First-principles data

* CrSe<sub>4</sub>SnZn (space group No. 74): r2SCAN meta-GGA plasma energy 2.51 eV, RMS Fermi velocity 3.83 ×10⁵ m/s, product of resistivity and mean free path 32.5 ×10⁻¹⁶ Ω m², ω<sub>p</sub>,min 2.47 eV, ħω_p (max) 2.59 eV, ρλ along the most favorable axis 29.7 ×10⁻¹⁶ Ω m²
* AuBiSb (space group No. 5): r2SCAN+rVV10 plasma energy 4.98 eV, RMS Fermi velocity 9.28 ×10⁵ m/s, product of resistivity and mean free path 19.3 ×10⁻¹⁶ Ω m², ω<sub>p</sub>,min 2.00 eV, ħω_p (max) 6.15 eV, ρλ along the most favorable axis 13.0 ×10⁻¹⁶ Ω m²
* TiPd2Zn (space group Pmmn): r2SCAN meta-GGA plasma energy 3.66 eV, RMS Fermi velocity 3.68 ×10⁵ m/s, product of resistivity and mean free path 14.7 ×10⁻¹⁶ Ω m², ω<sub>p</sub>,min 3.24 eV, ħω_p (max) 3.95 eV, ρλ along the most favorable axis 12.9 ×10⁻¹⁶ Ω m²
* Cr<sub>2</sub>SnTe<sub>4</sub> (space group No. 227): r2SCAN+rVV10 plasma energy 2.28 eV, RMS Fermi velocity 3.18 ×10⁵ m/s, product of resistivity and mean free path 31.7 ×10⁻¹⁶ Ω m², charge-current spin polarization P<sub>j</sub> 18 %
* Sr2Cu6As3 (space group P-62m): r2SCAN meta-GGA plasma energy 2.54 eV, RMS Fermi velocity 4.41 ×10⁵ m/s, product of resistivity and mean free path 40.4 ×10⁻¹⁶ Ω m², ω<sub>p</sub>,min 1.01 eV, ħω_p (max) 4.16 eV, ρλ along the most favorable axis 15.4 ×10⁻¹⁶ Ω m²
* CuSe<sub>4</sub>V<sub>2</sub> (space group No. 6): r2SCAN meta-GGA plasma energy 1.34 eV, RMS Fermi velocity 1.74 ×10⁵ m/s, product of resistivity and mean free path 53.3 ×10⁻¹⁶ Ω m², ω<sub>p</sub>,min 0.90 eV, ħω_p (max) 1.58 eV, ρλ along the most favorable axis 36.0 ×10⁻¹⁶ Ω m²
* Au7Sn5 (space group P-1): r2SCAN meta-GGA plasma energy 6.44 eV, RMS Fermi velocity 9.88 ×10⁵ m/s, product of resistivity and mean free path 12.4 ×10⁻¹⁶ Ω m², ω<sub>p</sub>,min 5.60 eV, ħω_p (max) 6.94 eV, ρλ along the most favorable axis 10.9 ×10⁻¹⁶ Ω m²
* Ag<sub>2</sub>La<sub>2</sub>Zn<sub>3</sub> (space group No. 12): r2SCAN meta-GGA plasma energy 3.65 eV, RMS Fermi velocity 4.40 ×10⁵ m/s, product of resistivity and mean free path 17.4 ×10⁻¹⁶ Ω m², ω<sub>p</sub>,min 3.36 eV, ħω_p (max) 3.80 eV, ρλ along the most favorable axis 15.1 ×10⁻¹⁶ Ω m²
* Ag<sub>4</sub>Al<sub>4</sub>La<sub>3</sub> (space group No. 71): r2SCAN meta-GGA plasma energy 3.55 eV, RMS Fermi velocity 3.84 ×10⁵ m/s, product of resistivity and mean free path 16.3 ×10⁻¹⁶ Ω m², ω<sub>p</sub>,min 2.79 eV, ħω_p (max) 4.50 eV, ρλ along the most favorable axis 9.69 ×10⁻¹⁶ Ω m²
* Fe<sub>2</sub>GeZr (space group No. 225): r2SCAN meta-GGA plasma energy 2.58 eV, RMS Fermi velocity 2.36 ×10⁵ m/s, product of resistivity and mean free path 19.2 ×10⁻¹⁶ Ω m²
* Fe<sub>4</sub>NbPt<sub>5</sub> (space group No. 123): r2SCAN meta-GGA plasma energy 4.85 eV, RMS Fermi velocity 4.58 ×10⁵ m/s, product of resistivity and mean free path 10.4 ×10⁻¹⁶ Ω m², ω<sub>p</sub>,min 2.61 eV, ħω_p (max) 5.64 eV, ρλ along the most favorable axis 7.67 ×10⁻¹⁶ Ω m²
* As<sub>2</sub>CuLa<sub>2</sub>O<sub>2</sub>Ti (space group No. 115): r2SCAN meta-GGA plasma energy 1.43 eV, RMS Fermi velocity 2.65 ×10⁵ m/s, product of resistivity and mean free path 65.7 ×10⁻¹⁶ Ω m², ω<sub>p</sub>,min 0.20 eV, ħω_p (max) 1.75 eV, ρλ along the most favorable axis 44.1 ×10⁻¹⁶ Ω m²
* Bi<sub>3</sub>La<sub>2</sub>Y (space group No. 71): r2SCAN+rVV10 plasma energy 1.39 eV, RMS Fermi velocity 5.12 ×10⁵ m/s, product of resistivity and mean free path 133 ×10⁻¹⁶ Ω m², ω<sub>p</sub>,min 1.38 eV, ħω_p (max) 1.41 eV, ρλ along the most favorable axis 131 ×10⁻¹⁶ Ω m²
* Tl4CaCdO8 (space group R3m): r2SCAN meta-GGA plasma energy 0.68 eV, RMS Fermi velocity 2.35 ×10⁵ m/s, product of resistivity and mean free path 454 ×10⁻¹⁶ Ω m², ω<sub>p</sub>,min 0.66 eV, ħω_p (max) 0.72 eV, ρλ along the most favorable axis 350 ×10⁻¹⁶ Ω m²
* Au<sub>6</sub>La<sub>2</sub>Zn (space group No. 164): r2SCAN meta-GGA plasma energy 4.72 eV, RMS Fermi velocity 6.75 ×10⁵ m/s, product of resistivity and mean free path 15.9 ×10⁻¹⁶ Ω m², ω<sub>p</sub>,min 4.65 eV, ħω_p (max) 4.76 eV, ρλ along the most favorable axis 15.8 ×10⁻¹⁶ Ω m²
* FePt<sub>3</sub>Sc<sub>2</sub>Si<sub>4</sub> (space group No. 115): r2SCAN meta-GGA plasma energy 2.77 eV, RMS Fermi velocity 3.11 ×10⁵ m/s, product of resistivity and mean free path 21.5 ×10⁻¹⁶ Ω m², ω<sub>p</sub>,min 1.89 eV, ħω_p (max) 3.12 eV, ρλ along the most favorable axis 17.3 ×10⁻¹⁶ Ω m²